Relaxed structures from a DFT study of cleavage through a sheet of Si on N sites in the (10-10) plane of AlN (P63mc); wurtzite structure, 1.62 Si per nm² or 1 per 4 primitive cells of the plane, neutral cell, cut between atomic planes 1.79 Å apart, with Al and N outermost on both sides

They can include metastable forms, forms that only their symmetry keeps from distorting, and reference structures, such as a clean host or a free molecule. Many lattices were held, and may come from another functional. Learned potentials proposed many of the starting structures, and made any amorphous part.

A slab (32 Al, 31 N and 1 Si atoms), relaxed in r2SCAN with the first 16 atoms held:
64
Lattice="6.2097 -4.9754 0 6.2097 4.9754 0 0 0 21.5" pbc="T T F"
N 6.209 -4.375 9.835
Al 3.104 -2.476 9.835
Al 6.209 -2.476 9.835
Al 9.314 -2.476 9.835
N 3.104 0.6 9.835
N 6.209 0.6 9.835
N 9.314 0.6 9.835
Al 6.209 2.499 9.835
Al 6.209 -4.964 11.628
N 3.104 -1.887 11.628
N 6.209 -1.887 11.628
N 9.314 -1.887 11.628
Al 3.104 0.011 11.628
Al 6.209 0.011 11.628
Al 9.314 0.011 11.628
N 6.209 3.088 11.628
N 3.104 -2.384 6.313
N 6.209 -2.384 6.313
N 9.314 -2.384 6.313
N 6.209 2.591 6.314
Al 6.209 -4.113 6.565
Al 3.104 0.862 6.566
Al 6.209 0.862 6.567
Al 9.314 0.862 6.566
Al 4.657 -1.793 7.028
Al 7.762 -1.793 7.028
Al 4.657 3.182 7.028
Al 7.762 3.182 7.028
N 1.552 0.099 7.105
N 4.656 0.099 7.106
N 7.762 0.099 7.106
N 10.867 0.099 7.105
N 4.657 -1.9 8.986
N 7.761 -1.9 8.986
Al 1.552 -0.029 9.017
Al 4.657 -0.03 9.019
Al 7.761 -0.03 9.019
Al 10.867 -0.029 9.017
N 4.657 3.077 8.987
N 7.762 3.077 8.987
Al 4.669 -2.464 12.503
Al 7.749 -2.464 12.503
N 1.539 0.613 12.517
N 4.656 0.586 12.503
N 7.762 0.586 12.503
N 10.879 0.613 12.517
Al 4.659 2.47 12.48
Al 7.759 2.47 12.48
N 4.69 -1.844 14.337
N 7.729 -1.844 14.337
Al 1.607 0.008 14.337
Al 10.811 0.008 14.337
N 4.625 3.107 14.278
N 7.794 3.107 14.278
Al 4.692 0.076 14.395
Al 7.726 0.076 14.395
Al 3.081 2.399 14.959
Al 9.337 2.399 14.959
N 3.111 0.643 15.136
N 9.308 0.643 15.136
Al 6.209 2.53 15.078
Al 6.209 -2.531 15.166
N 6.209 0.735 15.158
Si 6.209 -4.627 16.301

A slab (32 Al, 31 N and 1 Si atoms, net moment 1 μB), relaxed in r2SCAN with the first 16 atoms held:
64
Lattice="6.2097 -4.9754 0 6.2097 4.9754 0 0 0 21.5" pbc="T T F"
N 6.209 -4.375 9.835
Al 3.104 -2.476 9.835
Al 6.209 -2.476 9.835
Al 9.314 -2.476 9.835
N 3.104 0.6 9.835
N 6.209 0.6 9.835
N 9.314 0.6 9.835
Al 6.209 2.499 9.835
Al 6.209 -4.964 11.628
N 3.104 -1.887 11.628
N 6.209 -1.887 11.628
N 9.314 -1.887 11.628
Al 3.104 0.011 11.628
Al 6.209 0.011 11.628
Al 9.314 0.011 11.628
N 6.209 3.088 11.628
N 3.104 -2.383 6.315
N 6.209 -2.382 6.314
N 9.314 -2.383 6.315
N 6.209 2.592 6.314
Al 6.209 -4.111 6.565
Al 3.104 0.864 6.566
Al 6.209 0.864 6.567
Al 9.314 0.864 6.566
Al 4.657 -1.792 7.03
Al 7.762 -1.792 7.03
Al 4.657 3.183 7.029
Al 7.761 3.183 7.029
N 1.552 0.1 7.104
N 4.657 0.1 7.105
N 7.762 0.1 7.105
N 10.867 0.1 7.104
N 4.657 -1.899 8.987
N 7.761 -1.899 8.987
Al 1.552 -0.028 9.017
Al 4.658 -0.029 9.018
Al 7.761 -0.029 9.018
Al 10.867 -0.028 9.017
N 4.657 3.077 8.988
N 7.762 3.077 8.988
Al 4.669 -2.465 12.503
Al 7.75 -2.465 12.503
N 1.539 0.612 12.517
N 4.656 0.586 12.501
N 7.762 0.586 12.501
N 10.88 0.612 12.517
Al 4.659 2.469 12.479
Al 7.759 2.469 12.479
N 4.689 -1.845 14.335
N 7.73 -1.845 14.335
Al 1.605 0.007 14.337
Al 10.813 0.007 14.337
N 4.628 3.107 14.278
N 7.791 3.107 14.278
Al 4.688 0.076 14.393
Al 7.731 0.076 14.393
Al 3.083 2.396 14.956
Al 9.336 2.396 14.956
N 3.109 0.641 15.132
N 9.309 0.641 15.132
Al 6.209 2.521 15.074
Al 6.209 -2.516 15.169
N 6.209 0.727 15.156
Si 6.209 -4.613 16.314

A periodic cell of the crystal with a sheet of the guest (32 Al, 31 N and 1 Si atoms), relaxed in r2SCAN with its height free:
64
Lattice="6.2097 -4.9754 0 6.2097 4.9754 0 0 0 10.9307" pbc="T T T"
N 3.114 -1.906 0.902
N 9.306 -1.906 0.902
Al 3.076 -0.001 0.915
Al 9.344 -0.001 0.915
N 6.21 -1.751 0.978
Al 6.21 0.122 0.957
N 6.21 2.967 1.009
Al 6.21 4.846 1.239
Al 4.68 -2.469 1.83
Al 7.739 -2.469 1.83
N 4.616 0.592 1.842
N 7.803 0.592 1.842
N 1.587 0.591 1.936
N 10.832 0.591 1.936
Al 4.615 2.463 1.862
Al 7.804 2.463 1.862
N 4.66 -1.901 3.648
N 7.76 -1.901 3.648
Al 4.661 -0.005 3.631
Al 7.759 -0.005 3.631
Al 1.579 0.006 3.707
Al 10.84 0.006 3.707
N 4.649 3.08 3.658
N 7.771 3.08 3.658
N 6.21 0.586 4.545
N 6.21 -4.391 4.578
Al 3.113 -2.488 4.556
Al 6.21 -2.49 4.561
Al 9.307 -2.488 4.556
N 3.137 0.594 4.558
N 9.282 0.594 4.558
Al 6.21 2.491 4.551
Al 3.147 -0.003 6.32
Al 6.21 -0.013 6.346
Al 9.272 -0.003 6.32
Al 6.21 -4.962 6.379
N 3.114 -1.896 6.353
N 6.21 -1.913 6.372
N 9.306 -1.896 6.353
N 6.21 3.086 6.361
N 1.612 0.593 7.207
N 4.672 0.594 7.246
N 7.747 0.594 7.246
N 10.808 0.593 7.207
Al 4.652 2.468 7.232
Al 7.767 2.468 7.232
Al 4.655 -2.47 7.3
Al 7.765 -2.47 7.3
Al 1.764 -0.148 8.91
Al 10.655 -0.148 8.91
N 4.618 -1.752 9.062
N 7.802 -1.752 9.062
Al 4.664 0.128 9.077
Al 7.755 0.128 9.077
N 4.597 2.968 9.054
N 7.822 2.968 9.054
Al 3.169 -2.488 10.023
Al 9.25 -2.488 10.023
Al 6.21 -2.064 10.035
N 3.098 0.596 10.023
N 6.21 0.636 10.039
N 9.322 0.596 10.023
Al 6.21 2.613 10.041
Si 6.21 -4.324 10.086

A periodic cell of the crystal with a sheet of the guest (32 Al, 31 N and 1 Si atoms, net moment 1 μB), relaxed in r2SCAN with its height free:
64
Lattice="6.2097 -4.9754 0 6.2097 4.9754 0 0 0 10.9282" pbc="T T T"
N 3.115 -1.906 0.895
N 9.307 -1.906 0.895
Al 3.077 -0.001 0.907
Al 9.345 -0.001 0.907
N 6.211 -1.751 0.972
Al 6.211 0.122 0.952
N 6.211 2.966 1.002
Al 6.211 4.844 1.233
Al 4.682 -2.469 1.824
Al 7.741 -2.469 1.824
N 4.617 0.592 1.836
N 7.805 0.592 1.836
N 1.587 0.591 1.928
N 10.835 0.591 1.928
Al 4.616 2.463 1.855
Al 7.807 2.463 1.855
N 4.661 -1.901 3.641
N 7.761 -1.901 3.641
Al 4.661 -0.005 3.625
Al 7.761 -0.005 3.625
Al 1.58 0.005 3.699
Al 10.842 0.005 3.699
N 4.65 3.08 3.651
N 7.772 3.08 3.651
Al 3.114 -2.487 4.549
Al 9.309 -2.487 4.549
N 6.211 0.586 4.537
Al 6.211 2.491 4.544
N 6.211 -4.39 4.57
Al 6.211 -2.489 4.555
N 3.138 0.595 4.55
N 9.285 0.595 4.55
N 3.114 -1.895 6.346
N 9.308 -1.895 6.346
Al 3.148 -0.002 6.313
Al 6.211 -0.013 6.339
Al 9.274 -0.002 6.313
Al 6.211 -4.962 6.371
N 6.211 -1.913 6.365
N 6.211 3.086 6.354
N 1.612 0.593 7.2
N 4.673 0.594 7.239
N 7.749 0.594 7.239
N 10.81 0.593 7.2
Al 4.654 2.468 7.225
Al 7.769 2.468 7.225
Al 4.656 -2.469 7.292
Al 7.767 -2.469 7.292
Al 1.761 -0.15 8.901
Al 10.661 -0.15 8.901
N 4.601 2.968 9.047
N 7.821 2.968 9.047
N 4.617 -1.752 9.054
N 7.805 -1.752 9.054
Al 4.661 0.128 9.071
Al 7.761 0.128 9.071
Al 3.17 -2.488 10.014
Al 9.253 -2.488 10.014
Al 6.211 -2.054 10.025
N 3.095 0.596 10.013
N 6.211 0.63 10.03
N 9.327 0.596 10.013
Al 6.211 2.607 10.033
Si 6.211 -4.313 10.081
